First-principles data

c-BN(100) on an orthorhombic CoAsS(010) substrate
functional: r2SCAN+rVV10
interface separation energy: 1.31 J m-2
shortest interatomic distance across the interface: 1.87 Å
interface dipole Δ: -0.57 eV

interfacial N occupying the Si site in the C54-TiSi2(311)/Si(111) contact, sheet concentration of 1.3×10¹⁴ atoms/cm²
functional: HSE06
remark: another sort of site lies lower; an idealized interface; the same calculation in r2SCAN failed its lab check
electron Schottky barrier height: 0.37 eV
barrier height for hole injection from the contact: 0.78 eV

film of RhO2 on Ga2AsSb(001)
functional: r2SCAN
interface energy per unit area: -2.77 J m-2

tetragonal SnO2(100) on rhombohedral KPrTe2(10-14)
functional: r2SCAN+rVV10 with HSE06 band edges
remark: 4f levels left out
valence band offset ΔE_v (positive if lower in KPrTe2): -3.03 eV
conduction band offset ΔE_c (positive if lower in KPrTe2): -1.78 eV